* bare Cu(111) slab, dichlorobis(cyclopentadienyl)hafnium adsorbed, in-plane cell area 0.88 nm²: r2SCAN+rVV10 minimum interatomic distance between Cl of the adsorbed molecule and Cu of the substrate surface 2.51 Å, Bader charge of the adsorbate -0.02 e